Simulation summary

* Pd₂Y₃ (P4/mbm, #127), (1 0 0) face, 3.8 Å slab: GGA-PBEsol surface energy 1.33 J m-2